(1 1 0)-oriented tetragonal NiFe2NO surface [I4mm], 4.0 Å film by PET-OMat-S (machine-learned potential) -> surface energy 0.71 J/m2
Al2NP [P3m1], (11-20) surface, 8.7 Å film by LAK -> electron affinity 3.59 eV